Computed values

At the r²SCAN level, a Ga atom (bonded to 5 O; to 4 O without the defect; 3.99 Å from the defect) at interstitial H (charge -1; as H on metal; nearest metals In at 1.9 Å, Zn at 1.9 Å, Zn at 2.5 Å, In at 3.2 Å and In at 3.3 Å) in amorphous phase of InGaZnO4 (3 K/ps quench) (remark: not checked against measurements; a learned potential made the glass; usually not the lowest form at this charge; includes a lasting rearrangement of the glass; without the cell's charged background, about 0.2 eV higher per unit of positive charge; with the core hole its sign may differ) shows an initial-state Ga 1s binding-energy shift (relative to its element's mean in the defect-free film) of -0.40 eV and an initial-state Ga 1s binding-energy shift (relative to the same atom without the defect) of -0.26 eV.